When a Si dangling bond (backed by two C and one O) with added H near the interface of SiO2 on 3C-SiC(001) (0.7 Å into the 3C-SiC from interface 1) is calculated with HSE06 hybrid DFT (remark: one site in one model; shallow levels aren't counted; a lower structure may be missing), the stable charge across the gap of 3C-SiC is 0.00 e.